compound; system; theory; remark; result
Cl2 on α-cristobalite SiO2(101) with 4.9 single silanols per nm²; molecular adsorption, coverage 0.61 nm⁻²; HSE06-D3//r2SCAN+rVV10; the same calculation in r2SCAN+rVV10 missed its lab check; adsorption energy (negative if bound) -0.34 eV
Cl2/a-InGaZnO4 with 6.9 surface OH groups per nm²; molecular adsorption, coverage 0.86 nm⁻²; RPBE-D3//r2SCAN+rVV10; "not checked against measurements; one small patch, and a learned potential made the glass; the surface is metastable, as it has a lower form"; adsorption energy (negative if bound) -0.54 eV
Hf(OEt)4 adsorbed on bare TiN(100); molecular adsorption, coverage 0.56 nm⁻²; vdW-DF2; "the same calculation in r2SCAN+rVV10 missed its lab check; counts from the monomer, though the vapour can be largely dimers"; adsorption energy (negative if bound) -3.00 eV
atomic Cl adsorbed on bare C54-TiSi2(001); 0.64/nm² coverage; RPBE; "not checked against measurements; the clean slab may have lower forms; the thin slab distorts; the surface is metastable, as it has a lower form; a bond of the surface opens"; "adsorption energy (negative if bound) -3.74 eV; ΔE_ads relative to ½ Cl2(g) -2.45 eV"
CO on the fully Si–Cl terminated Si(111) surface; molecular adsorption, coverage 0.87 nm⁻²; r2SCAN+rVV10; not checked against measurements; adsorption energy (negative if bound) -0.09 eV
C2H4 adsorbed on the fluorinated wurtzite ZnO(10-10) surface with a surface F density of 11.9 nm⁻²; molecular adsorption, coverage 0.75 nm⁻²; RPBE-D3//r2SCAN+rVV10; "not checked against measurements; the surface is metastable, as it has a lower form; a bond of the surface opens"; adsorption energy (negative if bound) -0.63 eV
InCl3 on the clean bixbyite In2O3(111) surface; molecular adsorption, coverage 0.56 nm⁻²; rev-vdW-DF2//r2SCAN+rVV10; "not checked against measurements; counts from the monomer, though the vapour can be largely dimers"; adsorption energy (negative if bound) -2.31 eV
H2S adsorbed on fluorinated monoclinic HfO2(001), with 7.6 bridging F per nm²; coverage 0.95 per nm², intact; RPA@PBEsol//r2SCAN+rVV10; "not checked against measurements; one of several forms of this termination; the surface is metastable, as it has a lower form"; adsorption energy (negative if bound) -0.80 eV
Hf(OEt)4 adsorbed on β-Si3N4(0001) with 6.0 F and 6.0 NH per nm²; molecular adsorption, coverage 0.67 nm⁻²; ωB97M-V//r2SCAN+rVV10; "not checked against measurements; counts from the monomer, though the vapour can be largely dimers"; adsorption energy (negative if bound) -1.10 eV
AlHMe2 adsorbed on hydroxylated anatase TiO2(001), with 4.7 terminal OH per nm²; molecular adsorption, coverage 0.78 nm⁻²; HSE06-D3//r2SCAN+rVV10; "not checked against measurements; the real surface's reconstruction is left out; counts from the monomer, though the vapour can be largely dimers; at best metastable, as a reacted form is lower in r2SCAN+rVV10"; adsorption energy (negative if bound) -1.77 eV
SO2 on Ir(111) bearing a (2×2) quarter layer of O at fcc sites; molecular adsorption, coverage 0.98 nm⁻²; vdW-DF2; "not checked against measurements; a bond of the surface opens"; adsorption energy (negative if bound) -0.77 eV
adsorbed CH3CH(CH3)CH3 on Hf/N-terminated HfN(100); -; r2SCAN+rVV10//rev-vdW-DF2; "the same calculation in rev-vdW-DF2 missed its lab check; the program warned about an electronic state"; "adsorption energy E_ads (negative = bound) -0.59 eV; E_f (vs. CH4(g), H2(g)) 1.56 eV"
atomic F adsorbed on bare zinc-blende ZnS(110); 0.82/nm² coverage; ωB97M-V//r2SCAN+rVV10; "the same calculation in r2SCAN+rVV10 missed its lab check; a bond of the surface opens"; "adsorption energy (negative if bound) -2.61 eV; ΔE_ads relative to ½ F2(g) -1.80 eV"
Al(CH3)2F adsorbate on Mo(111); -; RPBE//rev-vdW-DF2; the same calculation in rev-vdW-DF2 missed its lab check; "adsorption energy E_ads (negative = bound) -1.97 eV; formation energy ΔEf with respect to solid aluminum and gaseous CH4, HF and H2 -1.93 eV"
CdMe2 adsorbed on bare Cu(111); molecular adsorption, coverage 1.14 nm⁻²; r2SCAN+rVV10; "this method missed its lab check; at best metastable, as a reacted form is lower in r2SCAN+rVV10"; adsorption energy (negative if bound) -0.89 eV
HfCl4 adsorbed on NH2/NH3-terminated AlN(0001), 3 NH2 and 1 NH3 per 4 top Al atoms; molecular adsorption, coverage 1.00 nm⁻²; RPA+rSE@PBEsol//r2SCAN+rVV10; "not checked against measurements; the slab has an unscreened polarization field"; adsorption energy (negative if bound) -1.69 eV